- reconstructed fluorinated wurtzite ZnO(10-10) surface bearing F, after adsorption of 1.5 HF molecules per nm², 1.34 nm² supercell: r2SCAN+rVV10 (remark: a rebuilt layer, which a real surface needn't reach; from a provisional projection) mean F-Zn ICOHP (added F bonded to 3 Zn, with at least one of those over 0.6 Å above it) -1.16 eV, mean F-Zn bond order ICOBI (added F bonded to 3 Zn, with at least one of those over 0.6 Å above it) 0.13